PBEsol gives the (11-20) face of AgCuAl3 in P3m1 (slab thickness = 8.4 Å) a mean distance to the nearest neighbour of 2.528 Å, a distance between the film's outermost nuclei of 6.718 Å and a shortest distance between two atoms of 2.452 Å.
PBEsol predicts that the (110) face of CsCl-type NiAl (slab thickness = 10.1 Å) has a mean distance to the nearest neighbour of 2.441 Å, a distance between the film's outermost nuclei of 8.256 Å and a shortest distance between two atoms of 2.393 Å.
PBEsol predicts that the (100) face of Be3Ni in I4/mmm (slab thickness = 4.7 Å) has a mean distance to the nearest neighbour of 2.165 Å, a distance between the film's outermost nuclei of 3.036 Å and a shortest distance between two atoms of 2.146 Å.
PBE predicts that the (010) surface of InGa3AlAs5 in Cm (8.3 Å film) has a mean distance to the nearest neighbour of 2.493 Å, a distance between the film's outermost nuclei of 6.847 Å and a shortest distance between two atoms of 2.455 Å.
PBEsol predicts that the (0001) face of Fe2S3 in R-3c (slab thickness = 6.9 Å) (remark: doubtful) has a mean distance to the nearest neighbour of 2.132 Å, a distance between the film's outermost nuclei of 6.046 Å and a shortest distance between two atoms of 2.056 Å.
PBEsol predicts that the (10-10) face of Nb2N3 in P-3m1 (slab thickness = 10.4 Å) has a mean distance to the nearest neighbour of 1.806 Å, a distance between the film's outermost nuclei of 9.084 Å and a shortest distance between two atoms of 1.328 Å.
PBEsol predicts that the (100) surface of CoNiSi4 in P4/nmm (7.5 Å film) has a mean distance to the nearest neighbour of 2.294 Å, a distance between the film's outermost nuclei of 5.789 Å and a shortest distance between two atoms of 2.250 Å.
PBE predicts that the (100) surface of InGa4P5 in Imm2 (7.9 Å film) has a mean distance to the nearest neighbour of 2.378 Å, a distance between the film's outermost nuclei of 6.491 Å and a shortest distance between two atoms of 2.343 Å.